DFT results

r2SCAN+rVV10 predicts that Sr4PtAsO (space group I4mm) has a formation energy of -1.6 eV per atom.
r2SCAN meta-GGA predicts that Y₅Si₂Se₂ (space group Cmce) has a volume of 23 Å³ per atom.
r2SCAN+rVV10 predicts that Sr₆Bi₃O (space group Cmc2₁) has a states at the Fermi level of 0.40 per eV per atom.
r2SCAN+rVV10 gives BaVSe₃ (space group Cmc2₁) a plasma frequency of 0.27 eV, a rms Fermi velocity of 1.72 ×10⁵ m/s, a lowest plasma frequency of 0.25 eV, a highest plasma frequency of 0.29 eV and a spin polarisation of current of 95 %.
r2SCAN meta-GGA gives half-Heusler HfRuSb a permittivity at 633 nm (ε1) of 5.1 and a permittivity at 633 nm (ε2) of 12.
r2SCAN meta-GGA predicts that Hf₂NiGa₃ (space group Cm) has an absorption of a small sphere in water (400 to 700 nm) of 13 μm²/μm³ and an absorption of a small sphere in water (700 to 1350 nm) of 5.7 μm²/μm³.
r2SCAN+rVV10 predicts that Ba₂GaBiSb (space group Pmmn) has a reflectance (450 nm) of 34 %, a reflectance (550 nm) of 34 %, a reflectance (633 nm) of 37 % and a reflectance (650 nm) of 37 %.
r2SCAN meta-GGA predicts that Rh₄ZnAl₃ (space group I4/mmm) has an interband ε2 (3 eV) of 13 and an interband ε2 (5 eV) of 4.3.
r2SCAN meta-GGA gives YRhSn₃ (space group I4mm) a formation energy of -0.5 eV per atom.
r2SCAN+U+rVV10 predicts that TlSrMnBr₆ (space group P3̄) has a quadrupole coupling size (Mn) of 21.4 MHz and a highest NQR line (Mn) of 6.41 MHz.
r2SCAN meta-GGA predicts that ZnAl₂ (space group P3̄m1) has a calculated band gap of 0.0 eV.
r2SCAN+rVV10 predicts that RbLiUTe₃ (space group Cmcm) has a distance to the next valence band of its spin of 0.01 eV.
r2SCAN+rVV10 shifted to the HSE06 gap predicts that CsKTl2I4 (space group P2/m) has a refractive index at 589 nm (nearly perpendicular to the bc plane) of 2.06, a refractive index at 589 nm (along b) of 2.08 and a refractive index at 589 nm (at 3° from c) of 2.09.
r2SCAN+rVV10 predicts that C10H14N8O5 (space group Pmmn) has a mean Bader basin volume (C) of 5.3 Å³, a mean Bader basin volume (H) of 4.4 Å³, a mean Bader basin volume (O) of 16.8 Å³ and a mean Bader basin volume (N) of 12.0 Å³.
r2SCAN meta-GGA gives YFe4Si6 (space group I-42m) a plasma frequency of 0.19 eV, a rms Fermi velocity of 0.99 ×10⁵ m/s, a lowest plasma frequency of 0.18 eV and a highest plasma frequency of 0.20 eV.
r2SCAN meta-GGA predicts that NbNi4 (space group Imma) has a nearest neighbours (Ni–Ni) of 2.34 Å and a nearest neighbours (Nb–Ni) of 2.53 Å.
r2SCAN+rVV10 gives Tm₂S₂ICl (space group Pmm2) (remark: 4f levels left out) a calculated band gap of 2.9 eV.
r2SCAN meta-GGA predicts that CaMnFeAs₂ (space group I4̄m2) has a field gradient Vzz (Ca) of 0.99 ×10²¹ V/m², a field gradient's asymmetry (Ca) of 0.88, a quadrupole coupling size (Ca) of 0.978 MHz, a highest NQR line (Ca) of 0.192 MHz, a field gradient Vzz (Mn) of 3.43 ×10²¹ V/m² and a field gradient's asymmetry (Mn) of 0.32.
r2SCAN+rVV10 predicts that Cs₂PdWSe₄ (space group Fddd) has a field gradient Vzz (Cs) of -5.81 ×10²¹ V/m², a field gradient's asymmetry (Cs) of 0.52, a quadrupole coupling size (Cs) of 0.482 MHz, a highest NQR line (Cs) of 0.100 MHz, a field gradient Vzz (W) of -17.0 ×10²¹ V/m² and a field gradient's asymmetry (W) of 0.18.
HSE06 hybrid DFT gives CsNpTaO₆ (space group Imma) a calculated least direct gap of 3.43 eV.
r2SCAN meta-GGA predicts that Sc2NiAl4Si2 (space group I4/mmm) has a plasma frequency of 3.72 eV, a rms Fermi velocity of 5.26 ×10⁵ m/s, a resistivity times mean free path of 19.5 ×10⁻¹⁶ Ω m², a lowest plasma frequency of 1.91 eV, a highest plasma frequency of 4.35 eV and a resistivity times mean free path along best axis of 14.4 ×10⁻¹⁶ Ω m².
r2SCAN meta-GGA gives Zr6ON5 (space group C2/m) an elastic constant (C44) of 173 GPa, an elastic constant (C55) of 169 GPa, an elastic constant (C66) of 136 GPa, an elastic constant (C15) of -42.3 GPa, an elastic constant (C25) of 45.3 GPa and an elastic constant (C35) of 2.3 GPa.
r2SCAN meta-GGA gives BaSrSi (space group Pnma) an electron mass (along c) of 0.83 m_e, an electron mass (along a) of 0.89 m_e and an electron mass (along b) of 1.1 m_e.
r2SCAN meta-GGA predicts that MgPd₅Al₆ (space group Cmmm) has a field gradient Vzz (Mg) of -0.18 ×10²¹ V/m², a field gradient's asymmetry (Mg) of 0.12, a quadrupole coupling size (Mg) of 0.850 MHz and a highest NQR line (Mg) of 0.254 MHz.